| crystal | space group | system | functional | remark | result |
|---|---|---|---|---|---|
| NiAl₃ (nickel trialuminide) | #12 | under uniaxial strain of -1% in the [100] direction | HSE06 | doubtful: it relaxed to a cell whose proportions differ from the given one's by over 8% | DOS within ~0.2 eV of E_F 0.267 states/eV per atom; mean Fermi speed 9.864 10⁵ m/s; E(ε) − E(0) 1.001 meV atom⁻¹; uniaxial stress σ (positive in tension) -2.263 GPa |
| GeSc₂STe₃ | #160 | +0.5% (0001) biaxial strain | HSE06 | - | DOS within ~0.2 eV of E_F 0.208 states/eV per atom |
| Ti₃TaC₂N₂ | #187 | - | PBEsol+SOC | - | DOS within ~0.2 eV of E_F 0.391 states/eV per atom |
| MnCoCaGe₂ | #119 | - | r²SCAN | - | DOS within ~0.2 eV of E_F 0.688 states/eV per atom; spin polarization around the Fermi energy -23.04 %; highest spin moment of any atom 3.544 μB |
| GaIrMg | #107 | -1% (001) biaxial strain | r²SCAN | - | DOS within ~0.2 eV of E_F 0.316 states/eV per atom; mean Fermi speed 3.292 10⁵ m/s; E(ε) − E(0) 2.086 meV atom⁻¹; average in-plane stress (tensile positive) -2.280 GPa |
| Ni₂CoFe | #123 | +2% (001) biaxial strain | HISS | doubtful: it relaxed to a cell whose proportions differ from the given one's by over 8% | DOS within ~0.2 eV of E_F 0.340 states/eV per atom; spin polarization around the Fermi energy -39.60 %; highest spin moment of any atom 3.604 μB; E(ε) − E(0) 68.86 meV atom⁻¹; average in-plane stress (tensile positive) 0.829 GPa |
| AlCoPtTi | #216 | - | GGA-PBEsol | not the ground state | DOS within ~0.2 eV of E_F 0.784 states/eV per atom; mean Fermi speed 2.207 10⁵ m/s; spin polarization around the Fermi energy -11.79 %; elastic tensor component C11 188.0 GPa; elastic tensor component C12 195.4 GPa; elastic tensor component C44 107.1 GPa |
| Pd₃NbTa | #63 | at the lattice parameters of TaNbAu₃ | r²SCAN | - | DOS within ~0.2 eV of E_F 0.697 states/eV per atom |